First-principles data

1. orthorhombic Ba1 O3 Sn1 [Pnma]: r2SCAN meta-GGA number of 5p electrons per barium atom in filled states 6.0, barycentre of the filled part of the Ba 5p band referenced to the valence band edge Ev -9.96 eV, number of 5s electrons per tin atom in filled states 0.8, barycentre of the filled part of the Sn 5s band referenced to the valence band edge Ev -6.14 eV, number of 5p electrons per tin atom in filled states 1.0, barycentre of the filled part of the Sn 5p band referenced to the valence band edge Ev -2.88 eV
2. tetragonal Mg1 Rh2 Sb1 [P4/mmm]: r2SCAN meta-GGA number of 4d electrons per rhodium atom in filled states 8.6, centre of gravity of the occupied Rh 4d states with respect to the Fermi energy -2.73 eV, number of 5s electrons per antimony atom in filled states 1.6, centre of gravity of the occupied Sb 5s states with respect to the Fermi energy -10.90 eV, number of 5p electrons per antimony atom in filled states 3.4, centre of gravity of the occupied Sb 5p states with respect to the Fermi energy -5.03 eV
3. tetragonal La1 Ni1 Rh1 Si2 [I4̄m2]: r2SCAN meta-GGA number of 5d electrons per lanthanum atom in filled states 2.3, centre of gravity of the occupied La 5d states with respect to the Fermi energy -2.85 eV, number of 4f electrons per lanthanum atom in filled states 0.2, centre of gravity of the occupied La 4f states with respect to the Fermi energy -2.23 eV, number of 3d electrons per nickel atom in filled states 8.8, centre of gravity of the occupied Ni 3d states with respect to the Fermi energy -2.45 eV
4. orthorhombic Dy1 Mn1 Si1 [Pnma]: r2SCAN meta-GGA number of 5d electrons per dysprosium atom in filled states 2.3, centre of gravity of the occupied Dy 5d states with respect to the Fermi energy -2.31 eV, number of 3d electrons per manganese atom in filled states 5.6, centre of gravity of the occupied Mn 3d states with respect to the Fermi energy -3.04 eV, number of 3p electrons per silicon atom in filled states 3.4, centre of gravity of the occupied Si 3p states with respect to the Fermi energy -2.70 eV
5. rhombohedral Ag1 Au1 Sn6 [R3̄]: r2SCAN meta-GGA number of 5p electrons per tin atom in filled states 2.4, centre of gravity of the occupied Sn 5p states with respect to the Fermi energy -3.15 eV
6. ErNi4B [P6/mmm]: r2SCAN meta-GGA number of 5d electrons per erbium atom in filled states 2.3, centre of gravity of the occupied Er 5d states with respect to the Fermi energy -3.08 eV, number of 3d electrons per nickel atom in filled states 8.8, centre of gravity of the occupied Ni 3d states with respect to the Fermi energy -2.19 eV, number of 2p electrons per boron atom in filled states 2.7, centre of gravity of the occupied B 2p states with respect to the Fermi energy -4.59 eV
7. SrLaAuSi3 [Fmmm]: r2SCAN meta-GGA number of 5d electrons per lanthanum atom in filled states 2.2, centre of gravity of the occupied La 5d states with respect to the Fermi energy -2.30 eV, number of 4f electrons per lanthanum atom in filled states 0.1, centre of gravity of the occupied La 4f states with respect to the Fermi energy -2.30 eV, number of 5d electrons per gold atom in filled states 9.5, centre of gravity of the occupied Au 5d states with respect to the Fermi energy -5.64 eV
8. TlAg2ICl6 [P1]: r2SCAN+rVV10 number of 6s electrons per thallium atom in filled states 1.1, barycentre of the filled part of the Tl 6s band referenced to the valence band edge Ev -6.72 eV, number of 6p electrons per thallium atom in filled states 1.3, number of 4d electrons per silver atom in filled states 9.9, barycentre of the filled part of the Ag 4d band referenced to the valence band edge Ev -1.93 eV, number of 5p electrons per iodine atom in filled states 4.7
9. monoclinic C₄H₁₁NO₂ [P2₁/c]: r2SCAN+rVV10 number of 2p electrons per nitrogen atom in filled states 4.1, barycentre of the filled part of the N 2p band referenced to the valence band edge Ev -4.26 eV
10. La2Pd4AuGe3 [P-4m2]: r2SCAN meta-GGA number of 5d electrons per gold atom in filled states 9.6, centre of gravity of the occupied Au 5d states with respect to the Fermi energy -4.70 eV, number of 4s electrons per germanium atom in filled states 1.4, centre of gravity of the occupied Ge 4s states with respect to the Fermi energy -8.84 eV, number of 4p electrons per germanium atom in filled states 2.9, centre of gravity of the occupied Ge 4p states with respect to the Fermi energy -3.05 eV
11. IrN2 [P21/c]: r2SCAN meta-GGA number of 5d electrons per iridium atom in filled states 7.0, barycentre of the filled part of the Ir 5d band referenced to the valence band edge Ev -3.63 eV, number of 2p electrons per nitrogen atom in filled states 3.6, barycentre of the filled part of the N 2p band referenced to the valence band edge Ev -5.80 eV
12. tetragonal Ba1 In2 Sn2 [I4/mmm]: r2SCAN meta-GGA number of 5s electrons per tin atom in filled states 1.5, centre of gravity of the occupied Sn 5s states with respect to the Fermi energy -7.07 eV, number of 5p electrons per tin atom in filled states 2.8, centre of gravity of the occupied Sn 5p states with respect to the Fermi energy -2.65 eV
13. Cs2LiCoO4 [Fddd]: r2SCAN+U number of 5p electrons per cesium atom in filled states 5.9, barycentre of the filled part of the Cs 5p band referenced to the valence band edge Ev -7.24 eV, number of 3d electrons per cobalt atom in filled states 6.7, barycentre of the filled part of the Co 3d band referenced to the valence band edge Ev -4.86 eV, number of 2p electrons per oxygen atom in filled states 5.0, barycentre of the filled part of the O 2p band referenced to the valence band edge Ev -1.94 eV
14. TiAu3Zn2 [P4/mmm]: r2SCAN meta-GGA number of 3d electrons per titanium atom in filled states 2.9, centre of gravity of the occupied Ti 3d states with respect to the Fermi energy -1.83 eV, number of 5d electrons per gold atom in filled states 9.7, centre of gravity of the occupied Au 5d states with respect to the Fermi energy -5.12 eV, number of 3d electrons per zinc atom in filled states 10, centre of gravity of the occupied Zn 3d states with respect to the Fermi energy -7.84 eV
15. cubic Ag1 Gd2 Hg1 [Fm3̄m]: r2SCAN meta-GGA number of 5d electrons per gadolinium atom in filled states 2.3, centre of gravity of the occupied Gd 5d states with respect to the Fermi energy -2.02 eV, number of 4f electrons per gadolinium atom in filled states 7.0, centre of gravity of the occupied Gd 4f states with respect to the Fermi energy -6.02 eV, number of 4d electrons per silver atom in filled states 9.7, centre of gravity of the occupied Ag 4d states with respect to the Fermi energy -5.13 eV
16. tetragonal In3 Ru1 [P4₂/mnm]: r2SCAN meta-GGA number of 4d electrons per ruthenium atom in filled states 7.5, barycentre of the filled part of the Ru 4d band referenced to the valence band edge Ev -1.95 eV, number of 5s electrons per indium atom in filled states 1.1, barycentre of the filled part of the In 5s band referenced to the valence band edge Ev -5.33 eV, number of 5p electrons per indium atom in filled states 1.8, barycentre of the filled part of the In 5p band referenced to the valence band edge Ev -3.13 eV
17. hexagonal Hf5 In3 P1 [P6₃/mcm]: r2SCAN meta-GGA number of 5d electrons per hafnium atom in filled states 3.1, centre of gravity of the occupied Hf 5d states with respect to the Fermi energy -2.03 eV, number of 5s electrons per indium atom in filled states 1.1, centre of gravity of the occupied In 5s states with respect to the Fermi energy -6.06 eV, number of 5p electrons per indium atom in filled states 2.5, centre of gravity of the occupied In 5p states with respect to the Fermi energy -2.35 eV
18. orthorhombic Cu2 Rh1 Zn4 [Cmmm]: r2SCAN meta-GGA number of 4d electrons per rhodium atom in filled states 8.9, centre of gravity of the occupied Rh 4d states with respect to the Fermi energy -2.41 eV, number of 3d electrons per copper atom in filled states 9.8, centre of gravity of the occupied Cu 3d states with respect to the Fermi energy -3.32 eV, number of 3d electrons per zinc atom in filled states 10, centre of gravity of the occupied Zn 3d states with respect to the Fermi energy -7.41 eV
19. BaAgPuO5 [C2/c]: r2SCAN+U number of 5f electrons per plutonium atom in filled states 4.8, barycentre of the filled part of the Pu 5f band referenced to the valence band edge Ev -2.34 eV, number of 2p electrons per oxygen atom in filled states 4.6, barycentre of the filled part of the O 2p band referenced to the valence band edge Ev -2.77 eV
20. Cu3TiTe2S2 [Cmm2]: r2SCAN meta-GGA number of 5p electrons per tellurium atom in filled states 4.4, centre of gravity of the occupied Te 5p states with respect to the Fermi energy -2.56 eV, number of 3p electrons per sulfur atom in filled states 4.8, centre of gravity of the occupied S 3p states with respect to the Fermi energy -3.46 eV
21. tetragonal In5 Ni1 Sc1 [P4/mmm]: r2SCAN meta-GGA number of 5p electrons per indium atom in filled states 2.1, centre of gravity of the occupied In 5p states with respect to the Fermi energy -3.74 eV
22. monoclinic N6 Si2 Sr5 [C2/m]: r2SCAN meta-GGA number of 3p electrons per silicon atom in filled states 1.1, barycentre of the filled part of the Si 3p band referenced to the valence band edge Ev -3.56 eV, number of 2p electrons per nitrogen atom in filled states 4.7, barycentre of the filled part of the N 2p band referenced to the valence band edge Ev -1.90 eV
23. Zr6Ni2N [C2/m]: r2SCAN meta-GGA number of 4d electrons per zirconium atom in filled states 3.0, centre of gravity of the occupied Zr 4d states with respect to the Fermi energy -1.80 eV, number of 3d electrons per nickel atom in filled states 8.8, centre of gravity of the occupied Ni 3d states with respect to the Fermi energy -2.47 eV, number of 2p electrons per nitrogen atom in filled states 4.1, centre of gravity of the occupied N 2p states with respect to the Fermi energy -4.86 eV
24. orthorhombic Nb5 Ta6 Ti1 [Immm]: r2SCAN meta-GGA number of 3d electrons per titanium atom in filled states 2.8, centre of gravity of the occupied Ti 3d states with respect to the Fermi energy -1.24 eV, number of 5d electrons per tantalum atom in filled states 4.0, centre of gravity of the occupied Ta 5d states with respect to the Fermi energy -1.65 eV, number of 4d electrons per niobium atom in filled states 4.3, centre of gravity of the occupied Nb 4d states with respect to the Fermi energy -1.66 eV
25. rhombohedral Ge1 Ir3 Y2 [R3̄m]: r2SCAN meta-GGA number of 4d electrons per yttrium atom in filled states 2.1, centre of gravity of the occupied Y 4d states with respect to the Fermi energy -2.86 eV, number of 5d electrons per iridium atom in filled states 8.0, centre of gravity of the occupied Ir 5d states with respect to the Fermi energy -2.84 eV, number of 4s electrons per germanium atom in filled states 1.3, centre of gravity of the occupied Ge 4s states with respect to the Fermi energy -9.92 eV
26. orthorhombic In1 Ir6 Sc5 [Immm]: r2SCAN meta-GGA number of 5p electrons per indium atom in filled states 2.4, centre of gravity of the occupied In 5p states with respect to the Fermi energy -4.13 eV
27. hexagonal Ca2 Sr1 Zn6 [P6/mmm]: r2SCAN meta-GGA number of 3d electrons per zinc atom in filled states 10, centre of gravity of the occupied Zn 3d states with respect to the Fermi energy -7.33 eV
28. rhombohedral Ge1 Sb3 Se6 [R3]: r2SCAN+rVV10 number of 4p electrons per selenium atom in filled states 4.4, centre of gravity of the occupied Se 4p states with respect to the Fermi energy -2.56 eV
29. monoclinic Bi1 F7 Pt1 [P2₁/c]: r2SCAN meta-GGA number of 2p electrons per fluorine atom in filled states 5.6, barycentre of the filled part of the F 2p band referenced to the valence band edge Ev -3.43 eV
30. tetragonal Ga1 Sb1 Sn2 [I4̄2d]: r2SCAN+rVV10 number of 4s electrons per gallium atom in filled states 1.1, centre of gravity of the occupied Ga 4s states with respect to the Fermi energy -7.05 eV, number of 4p electrons per gallium atom in filled states 2.2, centre of gravity of the occupied Ga 4p states with respect to the Fermi energy -3.31 eV, number of 5s electrons per tin atom in filled states 1.3, centre of gravity of the occupied Sn 5s states with respect to the Fermi energy -7.83 eV
31. rhombohedral Cu1 Rb3 S2 [R3̄c]: r2SCAN+rVV10 number of 4p electrons per rubidium atom in filled states 6.0, barycentre of the filled part of the Rb 4p band referenced to the valence band edge Ev -10.99 eV, number of 3d electrons per copper atom in filled states 9.7, barycentre of the filled part of the Cu 3d band referenced to the valence band edge Ev -1.41 eV, number of 3p electrons per sulfur atom in filled states 5.3, barycentre of the filled part of the S 3p band referenced to the valence band edge Ev -1.51 eV
32. trigonal Al2 C2 Hf3 Ta1 [P3m1]: r2SCAN meta-GGA number of 2p electrons per carbon atom in filled states 3.3, centre of gravity of the occupied C 2p states with respect to the Fermi energy -3.82 eV